Computed values

Formula & Space group & Case & Theory & Remark & Result \\
\hline
rhombohedral RaGa₂Br₆ & R3, rhombohedral & 2D slab, 4-layer & PET-MAD-S 1.6+D3(BJ) (machine-learned potential) & - & energy of cleavage 0.21 J/m^2 \\
(110)-oriented orthorhombic Ta₂W surface & Cmcm, orthorhombic & thickness t = 9.4 Å & HSE & - & density of states N(E) averaged over approximately E_F ± 0.2 eV 0.675 states/eV per atom \\
Mg3Rh3In & R-3m & - & TM & - & density of states N(E) averaged over approximately E_F ± 0.4 eV 0.309 states/eV per atom \\
SrIrNi & Imma & - & r²SCAN & - & density of states N(E) averaged over approximately E_F ± 0.4 eV 0.712 states/eV per atom \\
stannite Cu₂CdSiTe₄ & I-42m, tetragonal & Hf_Cd, 1 out of 4 & DD-r2SCANH & doubtful & net spin magnetization integrated over the cell 0.000 μ_B \\
monoclinic Ba₂LaTaO₆ & C2/m, monoclinic & - & HSE & - & theoretical E_g 5.10 eV \\
(010)-oriented monoclinic Ti₂Se₃ surface & P2₁/m, monoclinic & thickness t = 3.5 Å & GGA-PBEsol & - & density of states N(E) averaged over approximately E_F ± 0.2 eV 0.995 states/eV per atom \\
4H-zinc sulphide & P6₃mc, hexagonal & Rh_Zn (site 2 of 2), 1 out of 16 & mBEEF & - & theoretical occupied-unoccupied gap 0.717 eV \\
orthorhombic HfW₂TiO₈ & Imm2, orthorhombic & Hf_W[0] (site 1 of 2), supercell of 36 atoms & TM & - & density of states N(E) averaged over approximately E_F ± 0.4 eV 0.311 states/eV per atom \\
monoclinic NbVO₅ & P2₁/m, monoclinic & - & HSE & - & formation energy per atom -2.53 eV atom⁻¹ \\
Fe2AlSi & Pm-3m & neutral Si-on-Al antisite (8-fold site), 32-atom cell, from the pure elements & GGA-PBEsol & - & formation enthalpy -0.63 eV \\
rhombohedral Mg₂In₃MnS₈ & R-3m, rhombohedral & Sᵢ[0], 28-atom host supercell, chemical potentials taken from the elemental phases & GGA-PBEsol & - & formation enthalpy 0.94 eV \\